r²SCAN+D3(BJ) predicts that BaSrTi2O6 (P4mm) has a lowest optical phonon frequency at Γ (imaginary shown as negative) of -82.55 cm-1.
PET-OMat-S (machine-learned potential) predicts that Zn₂HgTe₃ (I4̄m2) has a lowest optical phonon frequency at Γ (imaginary shown as negative) of 30.16 cm-1.
PET-MAD-S 1.6 (machine-learned potential) gives ordered YGa₀.₅In₀.₅N₂ (I4̄m2) a lowest optical phonon frequency at Γ (imaginary shown as negative) of -208.6 cm-1.
PBE predicts that ordered Hf₀.₅Zr₀.₅O₂ (P4̄m2) ((001) plane strained biaxially by +1.6%, remaining dimensions unchanged) has a lowest optical phonon frequency at Γ (imaginary shown as negative) of -55.05 cm-1, a relative permittivity εr (electronic contribution, averaged over directions) of 5.272, a static refractive index n(0) averaged over directions of 2.296 and a birefringence Δn (ne − no) of -0.177.
PBE gives TlNaCl2 (R-3m) (on the lattice of KNaCl2) a lowest optical phonon frequency at Γ (imaginary shown as negative) of 59.67 cm-1.
GFN1-xTB (tight binding) gives MoNbS₃Se (Pm) a lowest optical phonon frequency at Γ (imaginary shown as negative) of 108.9 cm-1.
PBE+D3(BJ) gives TiCl₄ (C2/c) a lowest optical phonon frequency at Γ (imaginary shown as negative) of 60.34 cm-1, a relative permittivity εr (electronic contribution, averaged over directions) of 3.980 and a static refractive index n(0) averaged over directions of 1.995.
PBEsol gives Ca2ZnN2 (I4/mmm) (+2.4% biaxial strain in the (001) plane) a lowest optical phonon frequency at Γ (imaginary shown as negative) of 146.5 cm-1.
PET-OMat-S (machine-learned potential) gives Li₂AlPTe (P4/mmm) (constrained to the Li₂GaPTe lattice) a lowest optical phonon frequency at Γ (imaginary shown as negative) of -28.62 cm-1.
PET-OMAD-S (machine-learned potential) predicts that LaIrP (I41md) (-0.75% biaxial strain in the (110) plane) has a lowest optical phonon frequency at Γ (imaginary shown as negative) of -57.71 cm-1.
MACE-MPA-0+D3(BJ) (machine-learned potential) gives ScYO₃ (R3c) a lowest optical phonon frequency at Γ (imaginary shown as negative) of 164.6 cm-1.
r2SCAN gives Mg₃Sb₂ (P3̄m1) ((112̄0) biaxial strain, ε = +1%) a lowest optical phonon frequency at Γ (imaginary shown as negative) of 75.74 cm-1.